Simulation summary

clean Si(001)-(2×1) whose top two atomic layers are Ge, neutral Ge atom on Si's site, surface cell area 2.36 nm² by HSE06-D3(BJ)//r2SCAN+rVV10 (remark: r2SCAN+rVV10 missed its lab check) => third-layer segregation energy between the dimer rows, referenced to the ninth layer, negative if favourable -0.03 eV, segregation energy from the ninth to the third atomic layer (under a dimer row), negative if favourable 0.00 eV, ΔE_seg (L9 → L4, trough site between dimer rows), <0 favourable -0.02 eV, layer-9-to-layer-4 segregation energy, beneath-dimer-row position, negative values favour segregation 0.03 eV, E(layer 6) − E(layer 9) 0.00 eV